Computed values

Crystal	Space group	System	Theory	Remark	Result
α-quartz SiO2	P3221	Hf on Si's site next to Hf on Si's site, charge +1, spin 1/2, about C1 symmetry, nucleus: O with 2 Hf at 2.08 to 2.14 Å, with the most spin	HSE06	-	p-orbital spin population in the atom's PAW sphere 0.688 electrons
CoSi$_2$(001)/Pca2_1-HfO$_2$(001)/CoSi$_2$(001) junction in short circuit with Co termination of both electrodes	-	8 cation planes thick, fluorite-type CoSi2 strained to fit the film, abrupt single-domain model, polarization counted from cubic fluorite, polarized from bottom to top, with one O moved from the film's outermost layer into the electrode at the top interface, one per 52 Å², neutral cell, planes counted from the interface that the polarization points away from	r2SCAN+rVV10	not checked against measurements; the electrode is strained by up to 5.6%	out-of-plane polar offset Δz(cation–anion) at cation plane 2 0.34 Å; out-of-plane polar offset Δz(cation–anion) at cation plane 3 0.34 Å; out-of-plane polar offset Δz(cation–anion) at cation plane 4 0.34 Å; out-of-plane polar offset Δz(cation–anion) at cation plane 5 0.35 Å; out-of-plane polar offset Δz(cation–anion) at cation plane 6 0.36 Å; out-of-plane polar offset Δz(cation–anion) at cation plane 7 0.38 Å
the reaction SiH3N(CH3)2* → SiH2N(CH3)2* + H* on Si-terminated NiSi2(111) precovered with 3.5 N(CH3)2 per nm²	-	1.15 nm² cell	harmonic transition-state theory on optB88-vdW//rev-vdW-DF2	the same calculation in rev-vdW-DF2 missed its lab check on clean surfaces' barriers; may be too fast, as any rise to the separated fragments isn't counted	log₁₀ of the forward rate constant k$_f$ (s⁻¹) at 200 °C 1.8; log₁₀ of the forward rate constant k$_f$ (s⁻¹) at 300 °C 3.4; log₁₀ of the forward rate constant k$_f$ (s⁻¹) at 400 °C 4.5; log10 γ (reaction probability per gas-phase collision with the surface, no blocking by the layer, 300 °C) -7.4
amorphous In-Ga oxide (In:Ga = 1:2)	-	Ga atom (bonded to 5 O; 2.49 Å from the defect) at interstitial H (charge +1; as a hydroxyl; nearest metals Ga at 2.5 Å, In at 2.6 Å, Ga at 2.6 Å, In at 2.7 Å and In at 2.9 Å)	r²SCAN	not checked against measurements; a learned potential made the glass; without the cell's charged background, about 0.2 eV higher per unit of positive charge; with the core hole its sign may differ	initial-state ΔBE(Ga 1s) vs. the Ga mean in the defect-free film 0.20 eV; change in the atom's initial-state Ga 1s binding energy on introducing the defect 0.36 eV
(42$\bar{6}$3) TB in TaN (WC structure)	-	-	r2SCAN + Landauer transport	this method missed its lab check on pure metals' clean boundaries; a lower structure may exist; sensitive to the cell, as the crystal has few channels	AR 142 fΩ m²; mean probability of electron backscattering at the interface 82.4 %; Landauer conductance per unit area 0.005808 ×10¹⁵ S/m²
β-Si$_3$N$_4$	-	titanium dopant on a silicon site complexed with a carbon dopant on a silicon site (Ti$_{\mathrm{Si}}$–C$_{\mathrm{Si}}$), charge +1, spin 1/2, about C1 symmetry, nucleus: N with 3 Si at 1.73 Å, 2.8 Å from the atom with the most spin	PBEsol on HSE06 geometries	-	¹⁴N isotropic hyperfine coupling constant 0.85 MHz; nitrogen-14 anisotropic hyperfine parameter (A∥ − a)/2 1.40 MHz; ¹⁴N nuclear quadrupole coupling constant -2.11 MHz; atomic spin population (Voronoi partitioning) 0.023 electrons
am-In$_2$O$_3$	-	In atom (bonded to 6 O at 2.09 to 2.39 Å), sample 5, generated by quenching, no defect introduced	HSE06 on r2SCAN geometries	such values missed their lab check, which had only other elements; a learned potential made the glass	¹¹⁵In NMR quadrupolar coupling parameter C_Q -201 MHz
elementary step Al(C$_2$H$_5$)$_3$Br* → Al(C$_2$H$_5$)$_3$* + Br* on D0₂₃-type ZrAl$_3$(110) with Al termination	-	-	rev-vdW-DF2	this method missed its lab check	transition-state energy relative to the adsorbed reactant 0.43 eV
gaseous GeMeCl2	-	name: dichloro(methyl)germanium	binary-encounter-Bethe (BEB) theory on G0W0 levels//ωB97X-D3(BJ)	not checked against measurements	rate coefficient for ionization by electron impact (Maxwell–Boltzmann distribution, k_BT_e = 2 eV) 3.4e-16 m³/s; rate coefficient for ionization by electron impact (Maxwell–Boltzmann distribution, k_BT_e = 3 eV) 2.9e-15 m³/s; rate coefficient for ionization by electron impact (Maxwell–Boltzmann distribution, k_BT_e = 5 eV) 1.9e-14 m³/s; rate coefficient for ionization by electron impact (Maxwell–Boltzmann distribution, k_BT_e = 10 eV) 1e-13 m³/s
gaseous IrO4	-	name: iridium tetroxide	B2GP-PLYP-D3(BJ)//ωB97X-D3(BJ)	not checked against measurements; this method's vertical and adiabatic electronic energies are in an impossible order, so at least one is poor	adiabatic ionization energy 9.37 eV; EA_ad 2.89 eV; vertical photodetachment energy of the anion 2.73 eV
amorphous multicomponent oxide with In, Ga and Zn cations in a mole ratio of 2:3:1	-	In atom (bonded to 6 O at 2.12 to 2.36 Å), sample 3, generated by quenching, no defect introduced	HSE06 on r2SCAN geometries	such values missed their lab check, which had only other elements; a learned potential made the glass	¹¹⁵In NMR quadrupolar coupling parameter C_Q 235 MHz
Ge	-	substitutional palladium atom (Pd$_{\mathrm{Ge}}$), spin magnetic moments of 0 and 1 μB in charge states 0 and -1, respectively	DD-r2SCAN	the spin is unsure; such values missed their lab check	vertical emission energy for radiative electron capture at charge state 0 0.20 eV; vertical absorption energy for exciting an electron from the defect at charge -1 to the conduction band 0.42 eV; vertical emission energy for radiative hole capture at charge state -1 0.28 eV; optical ionization energy (vertical) for hole detrapping from charge 0 0.50 eV
AlN	-	lithium dopant on an aluminum site complexed with a gallium dopant on an aluminum site (Li$_{\mathrm{Al}}$–Ga$_{\mathrm{Al}}$), charge -2, atom: N with 2 Al at 1.81 Å, 1 Ga at 1.88 Å and 1 Li at 2.01 Å, 1.9 Å from the defect	PBEsol ΔSCF on r2SCAN geometries	such values missed their lab check	N 1s binding energy shift with respect to the pristine bulk -1.89 eV
monoclinic HfO$_2$	P2$_1$/c	tantalum dopant on a hafnium site complexed with a magnesium dopant on a hafnium site (Ta$_{\mathrm{Hf}}$–Mg$_{\mathrm{Hf}}$), charge 0, spin 1/2, about C1 symmetry, nucleus: O with 3 Hf at 2.04 to 2.18 Å, 2.73 Å from the atom with the most spin	HSE06	this charge is never the stable one	¹⁷O hyperfine coupling (A$_{xx}$ + A$_{yy}$ + A$_{zz}$)/3 -9.62 MHz; anisotropic part b of the ¹⁷O hyperfine interaction (A∥ = a$_{iso}$ + 2b) -7.64 MHz; ¹⁷O quadrupolar coupling constant C$_Q$ 1.30 MHz; EFG asymmetry parameter η 0.86; atomic spin population (Voronoi partitioning) 0.042 electrons; integrated s spin density inside the atomic PAW sphere 0.002 electrons
otherwise H-saturated Si(110) surface	-	band of the antisymmetric deformation of GeH3 bonded to Ge (2 modes per cell) at the reacting site after the step GeH4(g) → GeH3* + H* (at two bonded surface atoms (bare Ge and bare Ge)), computational cell 1.3 nm² in area	r2SCAN+rVV10	the product may have lower forms	harmonic band position averaged over modes with intensities as weights 876 1/cm; ν̃_harm with H replaced by ²H 623 1/cm
aqueous [AsO3(H3SiO4)]²⁻	-	tetrahedral, singlet, ligand bound by 1 O, protonated at O ×3; ligand, in any protonation state: silicate	ωB97M-V/SMD//B3LYP-D4 with no outer waters	-	highest occupied MO energy -9.606 eV; lowest unoccupied molecular orbital (LUMO) energy (state may be diffuse) 0.735 eV; ΔG$_{solv}$ (implicit solvent) -880.3 kJ/mol; dipole moment about the center of mass 8.68 D
stibnite Sb2S3	Pnma	Cd on Sb's site, on the 4c site with 6 S neighbours at a mean 2.84 Å	r2SCAN+rVV10 with HSE06 band edges	this method missed its lab check	(-1/+1) charge transition level above the VBM 0.47 eV; (-1/+1) charge transition level below the CBM 1.35 eV
interstitial In near the interface of amorphous Al2O3 on amorphous InGa3Zn2O8	-	5.7 Å into the amorphous InGa3Zn2O8 from interface 2, bonded to 6 O at charge +3, bonded to 1 In + 3 O at charge +1	TASK	one site in one model; shallow levels aren't counted	stable charge state at the a-InGa$_3$Zn$_2$O$_8$ VBM 3 e; charge state of lowest formation energy at the conduction band minimum of amorphous InGa$_3$Zn$_2$O$_8$ 1 e
α-Al$_2$O$_3$	-	zirconium dopant on an aluminum site complexed with a germanium dopant on an aluminum site (Zr$_{\mathrm{Al}}$–Ge$_{\mathrm{Al}}$), charge -2, atom: Zr with 6 O at 2.00 to 2.24 Å, part of the defect	HSE06 ΔSCF on r2SCAN geometries	such values missed their lab check, which had only other elements; less sure, as charge may have moved towards the hole	ΔE$_B$(Zr 3d) relative to Zr_Al (q = +1) -3.33 eV
reaction Si2H6* → 2 SiH3* on Si-terminated MnP-type RhSi(011) (axes b < a < c) precovered with 12.6 Si per nm²	-	slab area 1.58 × 10⁻¹⁴ cm² per cell	rev-vdW-DF2	this method missed its lab check on clean surfaces' barriers; the search may have missed a lower arrangement of the layer; the clean surface was searched harder than the layer; it binds differently on the clean surface; the clean surface's value is doubtful	change in transition-state energy from the clean surface, with both energies relative to the gas 0.58 eV
the reaction SiH3Cl* → SiH3* + Cl* on Si-terminated tetragonal MoSi2(112) precovered with 16.9 F per nm²	-	1.24 nm² cell	rev-vdW-DF2	this method missed its lab check on clean surfaces' barriers; the surface itself rearranges; the layer has a lower arrangement that the search missed; may include a further rebuilding of the surface	transition-state energy relative to the adsorbed reactant 2.89 eV
V$_2$N	P$\bar{3}$1m	C trapped at a vacancy of N, lowest-energy N site, C with 6 V neighbours, incl. vacancy formation energy, μ(C) from diamond, μ(N) from elemental N	RPBE on rescaled r2SCAN geometries	not checked against measurements	heat of solution without zero-point correction 0.83 eV
the gas-phase dissociative electron attachment e⁻ + SeMe(OtBu) → SeMe⁻ + OtBu	-	-	B2GP-PLYP-D3(BJ)//ωB97X-D3(BJ)	not checked against measurements	thermochemical threshold E$_{th}$(0 K) 0.67 eV
Al$_3$Ti	I4/mmm	S trapped at a vacancy of Ti, S coordinated by 3 Ti and 9 Al, one Al displaced from its site onto the Ti sublattice, vacancy formation energy included, S from H$_2$S with H$_2$ as by-product, removed Ti referenced to elemental Ti	r²SCAN	not checked against measurements	heat of solution without zero-point correction 2.35 eV; E$_{sol}$ (with ZPE) 2.26 eV